* MgInF5 (C2/c): r²SCAN Frohlich constant for electrons 4.36, polaron binding energy E_pol (electron) 222 meV, effective mass of the electron polaron 1.7 mₑ, effective LO phonon energy ħω_LO 48 meV
* CuAu-I Ga0.5Al0.5As: r²SCAN one-dimensional rms displacement of Ga atoms at 0 K 0.043 Å, one-dimensional rms displacement of Al atoms at 0 K 0.051 Å, one-dimensional rms displacement of As atoms at 0 K 0.040 Å